When Mn2O3 in R-3 (-3% biaxial strain in the (0001) plane) is calculated with SCAN+rVV10, the net moment is 1.60 μB/atom. We ran PBEsol on AgSmO2 in R-3m and found that its net moment is 1.25 μB/atom.